DFT results

When a pair of boron and nitrogen interstitials in Cu (space group #225) (108-atom host supercell, solutes separated by 1.44 Å, 2 host atoms adjacent to both, 6 copper atoms around B and 6 around N) is calculated with r²SCAN (remark: not checked against measurements; the lone B has another site of nearly the same energy), the binding energy (positive if they attract) is 0.297 eV.